Calculated properties

crystal  symmetry  theory  volume [Å³ per atom]
Mn4Fe5  I4/mmm  DFT-r2SCAN  12.8
Mn2VS4  #2  DFT-r2SCAN  17.7
CsAsO3  Pbcm  DFT-r2SCAN  19.3
InGa5N4  Cm  DFT-r2SCAN  13.6